Computed values

When an O atom (bonded to 2 In, 1 Ga and 1 Zn; 3.39 Å from the defect) (the higher in coupling of 2 such) at an O vacancy (charge 0; the missing O was bonded to 1 In, 1 Ga and 2 Zn; nearest metals In at 1.7 Å, Zn at 1.9 Å, Zn at 2.1 Å, Ga at 2.6 Å and In at 3.3 Å) in InGaZnO₄ (amorphous) is calculated with LAK on r²SCAN geometries (remark: such values missed their lab check; a learned potential made the glass), the ¹⁷O quadrupole coupling constant (C_Q) is 2.55 MHz.
When an O atom (bonded to 2 Ga and 1 Zn; 3.86 Å from the defect) at an O vacancy holding one H (charge -1; as H on metal; the missing O was bonded to 2 Ga and 1 Zn; nearest metals Ga at 1.8 Å, Zn at 2.0 Å, Ga at 2.4 Å, Zn at 2.5 Å and Zn at 3.1 Å) in In-Ga-Zn oxide (amorphous, 1:3:6 metal atomic ratio) is calculated with LAK on r²SCAN geometries (remark: such values missed their lab check; a learned potential made the glass; it may ionize in a larger cell; metals trap two of the electrons, and in HSE06 such forms are almost never as stable as charge +1), the ¹⁷O quadrupole coupling constant (C_Q) is 5.13 MHz.
When an O atom (bonded to 3 In and 1 Zn; 2.99 Å from the defect) at an O vacancy holding one H (charge -1; as H on metal; the missing O was bonded to 3 In; nearest metals In at 1.5 Å, In at 2.1 Å, In at 2.4 Å, Zn at 2.4 Å and In at 3.6 Å) in amorphous In-Zn mixed oxide with a molar In-to-Zn ratio of 2:1 is calculated with LAK on r²SCAN geometries (remark: such values missed their lab check; a learned potential made the glass; it may ionize in a larger cell; metals trap two of the electrons, and in HSE06 such forms are almost never as stable as charge +1; includes a lasting rearrangement of the glass), the ¹⁷O quadrupole coupling constant (C_Q) is 2.10 MHz.
When an O atom (bonded to 3 Ga; 2.70 Å from the defect) at interstitial H (charge -1; as H on metal; nearest metals Ga at 1.5 Å, Ga at 2.7 Å, Ga at 2.9 Å, Ga at 3.1 Å and Ga at 3.4 Å) in amorphous Ga2O3 is calculated with DFT (r2SCAN) (remark: such values missed their lab check; a learned potential made the glass; usually not the lowest form at this charge), the ¹⁷O quadrupole coupling constant (C_Q) is 3.95 MHz and the EFG asymmetry parameter η is 0.85.
We ran DFT (r2SCAN) on an O atom (bonded to 1 Ga and 2 Zn; 2.76 Å from the defect) at interstitial H (charge -1; as a hydroxyl; nearest metals Zn at 2.3 Å, Ga at 2.4 Å, Zn at 2.9 Å, In at 2.9 Å and Ga at 3.0 Å) in In-Ga-Zn oxide (amorphous, 1:2:1 metal atomic ratio) (remark: such values missed their lab check; a learned potential made the glass; metals trap two of the electrons, and in HSE06 such forms are almost never as stable as charge +1; includes a lasting rearrangement of the glass) and found that its ¹⁷O quadrupole coupling constant (C_Q) is 4.37 MHz and its EFG asymmetry parameter η is 0.88.
We ran r²SCAN with semicore states on an O atom (bonded to 3 In at 2.05 to 2.16 Å) in In-Ga-Zn oxide (amorphous, 4:1:1 metal atomic ratio) (melt-quench model no. 2, without defects) (remark: such values missed their lab check; a learned potential made the glass; the sign means little, as η is near 1) and found that its ¹⁷O quadrupole coupling constant (C_Q) is -4.26 MHz.
When an O atom (bonded to 4 Zn; 3.74 Å from the defect) at an O vacancy holding two H (charge +2; as one H on metal and a hydroxyl; the missing O was bonded to 3 In and 1 Zn; nearest metals Zn at 1.9 Å, In at 2.2 Å, In at 2.2 Å, In at 2.7 Å and Zn at 3.3 Å) in amorphous In-Zn mixed oxide with a molar In-to-Zn ratio of 1:1 is calculated with DFT (r2SCAN) (remark: such values missed their lab check; a learned potential made the glass; the structure isn't a minimum in HSE06), the ¹⁷O quadrupole coupling constant (C_Q) is 2.36 MHz and the EFG asymmetry parameter η is 0.12.
When an O atom (bonded to 2 In and 1 Zn; to 2 In and 2 Zn without the defect; 2.91 Å from the defect) at an O vacancy (charge 0; the missing O was bonded to 2 In and 1 Ga; nearest metals Ga at 1.5 Å, In at 1.8 Å, Zn at 3.2 Å, In at 3.3 Å and Zn at 3.4 Å) in In-Ga-Zn oxide (amorphous, 5:1:6 metal atomic ratio) is calculated with DFT (r2SCAN) (remark: such values missed their lab check; a learned potential made the glass; includes a lasting rearrangement of the glass), the ¹⁷O quadrupole coupling constant (C_Q) is 3.94 MHz and the EFG asymmetry parameter η is 0.77.
When an O atom (bonded to 1 In and 2 Ga; 3.64 Å from the defect) at an O vacancy holding one H (charge -1; as H on metal; the missing O was bonded to 3 Ga; nearest metals Ga at 1.6 Å, Ga at 1.8 Å, Ga at 2.1 Å, Ga at 3.4 Å and Ga at 3.6 Å) in In-Ga-Zn oxide (amorphous, 1:3:2 metal atomic ratio) is calculated with LAK on r²SCAN geometries (remark: such values missed their lab check; a learned potential made the glass; metals trap two of the electrons, and in HSE06 such forms are almost never as stable as charge +1), the ¹⁷O quadrupole coupling constant (C_Q) is 2.12 MHz.
When an O atom (bonded to 2 In and 1 Ga; 2.11 Å from the defect) at interstitial H (charge -1; as a hydroxyl; nearest metals Zn at 2.4 Å, Ga at 2.9 Å, In at 2.9 Å, In at 2.9 Å and In at 3.0 Å) in In-Ga-Zn oxide (amorphous, 2:1:1 metal atomic ratio) is calculated with DFT (r2SCAN) (remark: such values missed their lab check; a learned potential made the glass; it may ionize in a larger cell; metals trap two of the electrons, and in HSE06 such forms are almost never as stable as charge +1), the ¹⁷O quadrupole coupling constant (C_Q) is 4.38 MHz and the EFG asymmetry parameter η is 0.30.
When an O atom (bonded to 2 In and 1 Ga at 1.87 to 2.12 Å) in In-Ga-Zn oxide (amorphous, 3:1:2 metal atomic ratio) (melt-quench model no. 6, without defects) is calculated with DFT (r2SCAN) (remark: such values missed their lab check; a learned potential made the glass), the ¹⁷O quadrupole coupling constant (C_Q) is 4.63 MHz and the EFG asymmetry parameter η is 0.21.
We ran HSE06 on r²SCAN geometries on an O atom (bonded to 1 In, 1 Ga and 1 Zn at 1.78 to 2.13 Å) in In-Ga-Zn oxide (amorphous, 1:1:2 metal atomic ratio) (melt-quench model no. 1, without defects) (remark: such values missed their lab check; a learned potential made the glass; the sign means little, as η is near 1) and found that its ¹⁷O quadrupole coupling constant (C_Q) is -3.98 MHz.
We ran LAK on r²SCAN geometries on an O atom (bonded to 1 In and 2 Ga at 1.83 to 2.10 Å) in amorphous In-Ga oxide (In:Ga = 1:1) (defect-free, quenched sample 1) (remark: such values missed their lab check; a learned potential made the glass) and found that its ¹⁷O quadrupole coupling constant (C_Q) is 3.17 MHz.
When an O atom (bonded to 3 Ga; 3.00 Å from the defect) at interstitial H (charge -1; as a hydroxyl; nearest metals Ga at 2.5 Å, Ga at 2.6 Å, Ga at 2.6 Å, Ga at 2.7 Å and Ga at 2.8 Å) in amorphous Ga-Zn mixed oxide with a molar Ga-to-Zn ratio of 5:1 is calculated with DFT (r2SCAN) (remark: such values missed their lab check; a learned potential made the glass; metals trap two of the electrons, and in HSE06 such forms are almost never as stable as charge +1), the ¹⁷O quadrupole coupling constant (C_Q) is 4.37 MHz and the EFG asymmetry parameter η is 0.27.
We ran HSE06 on r²SCAN geometries on an O atom (bonded to 2 In, 1 Ga and 1 Zn at 1.87 to 2.26 Å) in In-Ga-Zn oxide (amorphous, 2:1:2 metal atomic ratio) (melt-quench model no. 3, without defects) (remark: such values missed their lab check; a learned potential made the glass) and found that its ¹⁷O quadrupole coupling constant (C_Q) is 3.12 MHz.
We ran r²SCAN with semicore states on an O atom (bonded to 2 In and 2 Zn at 2.03 to 2.15 Å) in In-Ga-Zn oxide (amorphous, 4:2:3 metal atomic ratio) (melt-quench model no. 6, without defects) (remark: such values missed their lab check; a learned potential made the glass) and found that its ¹⁷O quadrupole coupling constant (C_Q) is 2.96 MHz.
We ran LAK on r²SCAN geometries on an O atom (bonded to 1 Ga and 3 Zn at 1.91 to 2.00 Å) in In-Ga-Zn oxide (amorphous, 1:1:4 metal atomic ratio) (melt-quench model no. 1, without defects) (remark: such values missed their lab check; a learned potential made the glass) and found that its ¹⁷O quadrupole coupling constant (C_Q) is 2.06 MHz.
We ran LAK on r²SCAN geometries on an O atom (bonded to 2 In and 2 Zn; to 2 In and 1 Zn without the defect; 3.24 Å from the defect) at interstitial H (charge -1; as a hydroxyl; nearest metals In at 2.6 Å, Zn at 2.7 Å, In at 2.8 Å, Zn at 2.8 Å and Zn at 2.9 Å) in amorphous In-Zn mixed oxide with a molar In-to-Zn ratio of 1:2 (remark: such values missed their lab check; a learned potential made the glass; metals trap two of the electrons, and in HSE06 such forms are almost never as stable as charge +1; includes a lasting rearrangement of the glass) and found that its ¹⁷O quadrupole coupling constant (C_Q) is 4.02 MHz.
When an O atom (bonded to 2 In, 1 Ga and 1 Zn at 1.83 to 2.42 Å) in In-Ga-Zn oxide (amorphous, 2:2:1 metal atomic ratio) (melt-quench model no. 5, without defects) is calculated with r²SCAN with semicore states (remark: such values missed their lab check; a learned potential made the glass), the ¹⁷O quadrupole coupling constant (C_Q) is 2.90 MHz.
We ran DFT (r2SCAN) on an O atom (bonded to 3 In and 1 Zn at 2.06 to 2.46 Å) in In-Ga-Zn oxide (amorphous, 5:1:3 metal atomic ratio) (melt-quench model no. 3, without defects) (remark: such values missed their lab check; a learned potential made the glass) and found that its ¹⁷O quadrupole coupling constant (C_Q) is 3.42 MHz and its EFG asymmetry parameter η is 0.66.
When an O atom (bonded to 1 Ga and 2 Zn at 1.83 to 1.93 Å) in amorphous Ga-Zn mixed oxide with a molar Ga-to-Zn ratio of 1:1 (melt-quench model no. 2, without defects) is calculated with LAK on r²SCAN geometries (remark: such values missed their lab check; a learned potential made the glass), the ¹⁷O quadrupole coupling constant (C_Q) is 4.64 MHz.
When an O atom (bonded to 3 In and 1 Ga; 2.36 Å from the defect) at an O vacancy (charge +2; the missing O was bonded to 3 In and 1 Ga; nearest metals Ga at 1.9 Å, In at 2.3 Å, In at 2.5 Å, In at 2.5 Å and In at 3.4 Å) in amorphous In-Ga oxide (In:Ga = 3:1) is calculated with LAK on r²SCAN geometries (remark: such values missed their lab check; a learned potential made the glass; includes a lasting rearrangement of the glass), the ¹⁷O quadrupole coupling constant (C_Q) is -2.73 MHz.
When an O atom (bonded to 1 Ga and 3 Zn; 3.43 Å from the defect) at interstitial H (charge +1; as a hydroxyl; nearest metals Ga at 2.3 Å, Zn at 2.6 Å, Ga at 2.7 Å, Zn at 2.9 Å and Zn at 3.1 Å) in amorphous Ga-Zn oxide (Ga:Zn = 1:5) is calculated with LAK on r²SCAN geometries (remark: such values missed their lab check; a learned potential made the glass), the ¹⁷O quadrupole coupling constant (C_Q) is -2.46 MHz.
We ran r²SCAN with semicore states on an O atom (bonded to 3 Ga at 1.80 to 1.94 Å) in amorphous In-Ga mixed oxide with a molar In-to-Ga ratio of 1:5 (melt-quench model no. 1, without defects) (remark: such values missed their lab check; a learned potential made the glass) and found that its ¹⁷O quadrupole coupling constant (C_Q) is 4.05 MHz.
When an O atom (bonded to 3 In and 1 Zn; 3.90 Å from the defect) at interstitial H (charge +1; as a hydroxyl; nearest metals In at 2.6 Å, In at 2.6 Å, In at 3.0 Å, Ga at 3.2 Å and In at 3.8 Å) in In-Ga-Zn oxide (amorphous, 3:1:1 metal atomic ratio) is calculated with DFT (r2SCAN) (remark: such values missed their lab check; a learned potential made the glass), the ¹⁷O quadrupole coupling constant (C_Q) is -1.96 MHz and the EFG asymmetry parameter η is 0.11.
When an O atom (bonded to 4 In; 3.07 Å from the defect) at interstitial H (charge -1; as H on metal; nearest metals In at 1.8 Å, In at 2.1 Å, In at 2.9 Å, In at 2.9 Å and In at 3.2 Å) in amorphous In-Ga-Zn oxide (In:Ga:Zn = 10:1:1) is calculated with DFT (r2SCAN) (remark: such values missed their lab check; a learned potential made the glass; usually not the lowest form at this charge), the ¹⁷O quadrupole coupling constant (C_Q) is -1.83 MHz and the EFG asymmetry parameter η is 0.80.
We ran LAK on r²SCAN geometries on an O atom (bonded to 1 In and 2 Ga; 3.33 Å from the defect) at interstitial H (charge -1; as a hydroxyl; nearest metals In at 2.6 Å, In at 2.7 Å, Ga at 2.9 Å, Ga at 3.0 Å and Ga at 3.2 Å) in amorphous In-Ga mixed oxide with a molar In-to-Ga ratio of 1:2 (remark: such values missed their lab check; a learned potential made the glass; metals trap two of the electrons, and in HSE06 such forms are almost never as stable as charge +1; includes a lasting rearrangement of the glass) and found that its ¹⁷O quadrupole coupling constant (C_Q) is 4.63 MHz.